| Compound | Space group | Functional | Magnetic moment [μB/atom] |
|---|---|---|---|
| Ba2PrRuO6 | P4/mmm | DFT (PBEsol) | 0.27 |